DFT results

We ran r2SCAN on W2Y2Ge2C in C2/m and found that its number of electrons in occupied 4d states per Y atom is 2.1, its number of electrons in occupied 5d states per W atom is 5.0, its tungsten 5d band centre (filled states only, Fermi level at zero) is -2.96 eV, its number of electrons in occupied 4s states per Ge atom is 1.3, its germanium 4s band centre (filled states only, Fermi level at zero) is -9.58 eV and its number of electrons in occupied 4p states per Ge atom is 3.0. We ran r2SCAN on ZnIrCoGe in F-43m and found that its number of electrons in occupied 4s states per Ge atom is 1.4, its germanium 4s band centre (filled states only, Fermi level at zero) is -10.29 eV, its number of electrons in occupied 4p states per Ge atom is 3.2 and its germanium 4p band centre (filled states only, Fermi level at zero) is -5.11 eV. When Hf3Ba8Sb4O24 in I4/mmm is calculated with r2SCAN, the number of electrons in occupied 5p states per Sb atom is 1.1, the occupied Sb 5p band center relative to the valence band maximum is -4.35 eV, the number of electrons in occupied 2p states per O atom is 5.2 and the occupied O 2p band center relative to the valence band maximum is -1.86 eV. When Os2ReLa2B5 in C2 is calculated with r2SCAN, the number of electrons in occupied 5d states per La atom is 2.0, the lanthanum 5d band centre (filled states only, Fermi level at zero) is -2.83 eV, the number of electrons in occupied 4f states per La atom is 0.2, the lanthanum 4f band centre (filled states only, Fermi level at zero) is -2.05 eV, the number of electrons in occupied 5d states per Re atom is 5.9 and the rhenium 5d band centre (filled states only, Fermi level at zero) is -2.71 eV. When AlSO2Cl3 in P-1 is calculated with r2SCAN+rVV10, the number of electrons in occupied 3p states per Al atom is 0.8, the occupied Al 3p band center relative to the valence band maximum is -3.37 eV, the number of electrons in occupied 3p states per S atom is 2.2, the occupied S 3p band center relative to the valence band maximum is -5.33 eV, the number of electrons in occupied 3p states per Cl atom is 5.4 and the occupied Cl 3p band center relative to the valence band maximum is -1.17 eV. When C5H5N5O (guanine) in P21/c is calculated with r2SCAN+rVV10, the number of electrons in occupied 2p states per C atom is 2.3, the occupied C 2p band center relative to the valence band maximum is -5.87 eV, the number of electrons in occupied 1s states per H atom is 0.5, the occupied H 1s band center relative to the valence band maximum is -7.24 eV, the number of electrons in occupied 2p states per O atom is 4.7 and the occupied O 2p band center relative to the valence band maximum is -3.24 eV. When GdBaI4 in C2/c is calculated with r2SCAN+rVV10, the number of electrons in occupied 5p states per Ba atom is 6.0, the occupied Ba 5p band center relative to the valence band maximum is -15.56 eV, the number of electrons in occupied 5d states per Gd atom is 2.1, the number of electrons in occupied 4f states per Gd atom is 7.1, the occupied Gd 4f band center relative to the valence band maximum is -6.41 eV and the number of electrons in occupied 5p states per I atom is 5.5. When Ti2AsTe6 in C2/m is calculated with r2SCAN+rVV10, the number of electrons in occupied 3d states per Ti atom is 2.8, the titanium 3d band centre (filled states only, Fermi level at zero) is -2.11 eV, the number of electrons in occupied 4s states per As atom is 1.9, the arsenic 4s band centre (filled states only, Fermi level at zero) is -10.81 eV, the number of electrons in occupied 4p states per As atom is 3.0 and the arsenic 4p band centre (filled states only, Fermi level at zero) is -4.32 eV. When Y6N5 in C2/m is calculated with r2SCAN, the number of electrons in occupied 4d states per Y atom is 1.6, the yttrium 4d band centre (filled states only, Fermi level at zero) is -3.01 eV, the number of electrons in occupied 2p states per N atom is 4.2 and the nitrogen 2p band centre (filled states only, Fermi level at zero) is -3.40 eV. We ran r2SCAN on Rh4ScY3 in P4/mmm and found that its number of electrons in occupied 4d states per Y atom is 2.0, its yttrium 4d band centre (filled states only, Fermi level at zero) is -2.58 eV, its number of electrons in occupied 3d states per Sc atom is 1.7, its scandium 3d band centre (filled states only, Fermi level at zero) is -2.54 eV, its number of electrons in occupied 4d states per Rh atom is 8.4 and its rhodium 4d band centre (filled states only, Fermi level at zero) is -2.56 eV. When PtLa6P2Se3 in C2/m is calculated with r2SCAN+rVV10, the number of electrons in occupied 5d states per La atom is 2.0, the lanthanum 5d band centre (filled states only, Fermi level at zero) is -2.90 eV, the number of electrons in occupied 4f states per La atom is 0.2, the lanthanum 4f band centre (filled states only, Fermi level at zero) is -2.58 eV, the number of electrons in occupied 5d states per Pt atom is 8.9 and the platinum 5d band centre (filled states only, Fermi level at zero) is -3.63 eV. We ran r2SCAN on Pt14RuNi in Amm2 and found that its number of electrons in occupied 3d states per Ni atom is 8.6, its nickel 3d band centre (filled states only, Fermi level at zero) is -2.34 eV, its number of electrons in occupied 4d states per Ru atom is 7.1, its ruthenium 4d band centre (filled states only, Fermi level at zero) is -3.08 eV, its number of electrons in occupied 5d states per Pt atom is 8.9 and its platinum 5d band centre (filled states only, Fermi level at zero) is -3.48 eV. When VLi5O4 in P-1 is calculated with r2SCAN+U, the number of electrons in occupied 3d states per V atom is 3.2, the occupied V 3d band center relative to the valence band maximum is -2.28 eV, the number of electrons in occupied 2p states per O atom is 5.3 and the occupied O 2p band center relative to the valence band maximum is -3.54 eV. We ran r2SCAN on CsAuSe2O8 in C2/m and found that its number of electrons in occupied 2p states per O atom is 4.8 and its occupied O 2p band center relative to the valence band maximum is -2.49 eV. We ran r2SCAN+U on CrZnAs2O7 in P21/c and found that its number of electrons in occupied 3d states per Zn atom is 9.9, its occupied Zn 3d band center relative to the valence band maximum is -6.31 eV, its number of electrons in occupied 3d states per Cr atom is 4.3, its occupied Cr 3d band center relative to the valence band maximum is -1.42 eV, its number of electrons in occupied 4s states per As atom is 0.5 and its occupied As 4s band center relative to the valence band maximum is -11.36 eV. When CuCaSr2Ba in P4/mmm is calculated with r2SCAN, the number of electrons in occupied 5p states per Ba atom is 6.0, the barium 5p band centre (filled states only, Fermi level at zero) is -14.43 eV, the number of electrons in occupied 3d states per Cu atom is 9.9 and the copper 3d band centre (filled states only, Fermi level at zero) is -3.24 eV. We ran r2SCAN on IrRh3Ca2Ge4 in P-4m2 and found that its number of electrons in occupied 4d states per Rh atom is 8.4, its rhodium 4d band centre (filled states only, Fermi level at zero) is -3.02 eV, its number of electrons in occupied 5d states per Ir atom is 8.2, its iridium 5d band centre (filled states only, Fermi level at zero) is -3.26 eV, its number of electrons in occupied 4s states per Ge atom is 1.5 and its germanium 4s band centre (filled states only, Fermi level at zero) is -9.41 eV. When CuAuF4 in P-1 is calculated with r2SCAN, the number of electrons in occupied 3d states per Cu atom is 9.1, the occupied Cu 3d band center relative to the valence band maximum is -1.84 eV, the number of electrons in occupied 5d states per Au atom is 9.1, the occupied Au 5d band center relative to the valence band maximum is -2.67 eV, the number of electrons in occupied 2p states per F atom is 5.6 and the occupied F 2p band center relative to the valence band maximum is -4.19 eV. We ran r2SCAN on AlGa2Hf2 in C2/m and found that its number of electrons in occupied 3p states per Al atom is 2.2 and its aluminum 3p band centre (filled states only, Fermi level at zero) is -3.88 eV. When Ni3LaSi2 in P63/mmc is calculated with r2SCAN, the number of electrons in occupied 3p states per Si atom is 3.1 and the silicon 3p band centre (filled states only, Fermi level at zero) is -3.57 eV. We ran r2SCAN+rVV10 on PtLa5Te2 in Pbam and found that its number of electrons in occupied 5s states per Te atom is 1.6, its tellurium 5s band centre (filled states only, Fermi level at zero) is -12.31 eV, its number of electrons in occupied 5p states per Te atom is 4.3 and its tellurium 5p band centre (filled states only, Fermi level at zero) is -4.15 eV. When C4H15NO12Si5 in P21 is calculated with r2SCAN+rVV10, the number of electrons in occupied 2p states per N atom is 2.3, the occupied N 2p band center relative to the valence band maximum is -5.05 eV, the number of electrons in occupied 1s states per H atom is 0.6, the occupied H 1s band center relative to the valence band maximum is -4.42 eV, the number of electrons in occupied 3p states per Si atom is 0.9 and the occupied Si 3p band center relative to the valence band maximum is -4.78 eV. We ran r2SCAN on Au2MgCa3 in Immm and found that its number of electrons in occupied 5d states per Au atom is 9.9 and its gold 5d band centre (filled states only, Fermi level at zero) is -4.74 eV. We ran r2SCAN on Na2Cd2O3 in P21/c and found that its number of electrons in occupied 4d states per Cd atom is 9.9, its occupied Cd 4d band center relative to the valence band maximum is -6.94 eV, its number of electrons in occupied 2p states per O atom is 5.3 and its occupied O 2p band center relative to the valence band maximum is -1.68 eV. We ran r2SCAN on Ga4V2Nb in I4/mmm and found that its number of electrons in occupied 4d states per Nb atom is 4.4, its niobium 4d band centre (filled states only, Fermi level at zero) is -1.97 eV, its number of electrons in occupied 3d states per V atom is 4.0, its vanadium 3d band centre (filled states only, Fermi level at zero) is -1.96 eV, its number of electrons in occupied 4s states per Ga atom is 1.0 and its gallium 4s band centre (filled states only, Fermi level at zero) is -7.49 eV. When PuFeRa2O6 in Fm-3m is calculated with r2SCAN+U, the number of electrons in occupied 2p states per O atom is 5.0 and the occupied O 2p band center relative to the valence band maximum is -2.09 eV. We ran r2SCAN on ThK2Ge2O6 in C2/m and found that its number of electrons in occupied 4s states per Ge atom is 0.8, its occupied Ge 4s band center relative to the valence band maximum is -7.05 eV, its number of electrons in occupied 4p states per Ge atom is 1.4, its occupied Ge 4p band center relative to the valence band maximum is -3.78 eV, its number of electrons in occupied 2p states per O atom is 4.9 and its occupied O 2p band center relative to the valence band maximum is -2.44 eV. When C12H9CdCl2N3 in P-1 is calculated with r2SCAN+rVV10, the number of electrons in occupied 1s states per H atom is 0.7, the occupied H 1s band center relative to the valence band maximum is -6.11 eV, the number of electrons in occupied 3p states per Cl atom is 5.7 and the occupied Cl 3p band center relative to the valence band maximum is -1.63 eV. We ran r2SCAN on Sn4AuAg in P2/m and found that its number of electrons in occupied 4d states per Ag atom is 9.7, its silver 4d band centre (filled states only, Fermi level at zero) is -5.49 eV, its number of electrons in occupied 5d states per Au atom is 9.6, its gold 5d band centre (filled states only, Fermi level at zero) is -5.32 eV, its number of electrons in occupied 5s states per Sn atom is 1.7 and its tin 5s band centre (filled states only, Fermi level at zero) is -6.98 eV. We ran r2SCAN+U on CaEu3V4O12 in Pm and found that its number of electrons in occupied 2p states per O atom is 4.9 and its oxygen 2p band centre (filled states only, Fermi level at zero) is -4.53 eV. We ran r2SCAN+rVV10 on Tl2SiS3 in C2/m and found that its number of electrons in occupied 6s states per Tl atom is 1.9, its occupied Tl 6s band center relative to the valence band maximum is -4.02 eV, its number of electrons in occupied 6p states per Tl atom is 0.9, its number of electrons in occupied 3p states per Si atom is 2.2, its number of electrons in occupied 3p states per S atom is 4.6 and its occupied S 3p band center relative to the valence band maximum is -2.48 eV. When ThSe2I2 in P-1 is calculated with r2SCAN+rVV10, the number of electrons in occupied 6d states per Th atom is 2.4, the number of electrons in occupied 5f states per Th atom is 0.6, the occupied Th 5f band center relative to the valence band maximum is -1.37 eV, the number of electrons in occupied 4p states per Se atom is 4.2, the occupied Se 4p band center relative to the valence band maximum is -2.28 eV and the number of electrons in occupied 5p states per I atom is 5.2.